Simulation summary

r²SCAN gives Sr3CaPd4P4 in Pmm2 a heat of formation of -1.12 eV/atom.

PET-OMAD-S (machine-learned potential) gives Tl$_3$In$_5$Te$_4$ in P3m1 a heat of formation of -0.19 eV/atom.

PBEsol+D3 predicts that SrCu$_3$ in R$\bar{3}$m (remark: doubtful: it includes the strain energy of another functional's geometry) has a heat of formation of 0.07 eV/atom.

r²SCAN gives Ta$_2$W$_6$NbMo in Amm2 a heat of formation of -0.07 eV/atom.